| crystal | space group | case | theory | remark | result |
|---|---|---|---|---|---|
| AgCuGa4 | P4/mmm | - | r2SCAN meta-GGA | - | formation energy 0.0 eV/atom |
| ClF | P21/c | - | rVV10 | without LO-TO splitting | ω_max(Γ) 609 cm⁻¹ |
| W3MoS2Se6 | P3m1 | +0.75% biaxial strain in the (0001) plane | PET-OMat-S+D3(BJ) (machine-learned potential) | without LO-TO splitting | ω_max(Γ) 414 cm⁻¹ |
| ZrIrCu | Cmcm | - | r2SCAN meta-GGA | without LO-TO splitting | ω_max(Γ) 228 cm⁻¹ |
| MoVC2 | P63/mmc | - | PET-OMat-S (machine-learned potential) | - | bulk modulus B_0 315 GPa |
| MnZnSe2 | R-3m | - | MACE-MPA-0 (machine-learned potential) | not the ground state | atomic volume 20 Å3/atom |
| Li2ZnGeTe4 | I-42m | - | r2SCAN meta-GGA | without LO-TO splitting | ω_max(Γ) 342 cm⁻¹ |
| Mn3PdC | Pm-3m | - | HISS | not the ground state | lowest optical-branch frequency at the BZ center (negative for an imaginary mode) 117.4 cm⁻¹ |
| BaGeN | R-3m | - | HSE06 hybrid DFT | - | atomic volume 25 Å3/atom |
| BeZnCd4S6 | Cm | - | SG4 | - | ⟨ε_∞⟩ 6.039; n_∞ (orientational average) 2.458 |
| MoCo8 | I4/mmm | - | r2SCAN meta-GGA | without LO-TO splitting | ω_max(Γ) 274 cm⁻¹ |
| Zr2TiVN4 | P3m1 | - | DFT-LDA | - | atomic volume 10 Å3/atom |
| Ca2Sb2O7 | P-1 | - | r2SCAN meta-GGA | doubtful | directionally averaged hole effective mass (harmonic mean) 4.152 m0 |
| Sc2ZnAl3 | R-3m | -0.75% isotropic strain within the (0001) plane | HSE06 hybrid DFT | - | calculated energy gap 0.0 eV |
| InPOS3 | P1 | - | GGA-PBEsol | without LO-TO splitting | ω_max(Γ) 973 cm⁻¹ |
| MgBe5S2Te4 | P3m1 | - | MACE-MPA-0 (machine-learned potential) | - | polycrystalline shear modulus in the Voigt-Reuss-Hill approximation 20.70 GPa; Hill-averaged Young's modulus 55.34 GPa; elastic tensor component C11 81.64 GPa; elastic tensor component C12 40.14 GPa; elastic tensor component C13 33.28 GPa; elastic tensor component C33 141.6 GPa |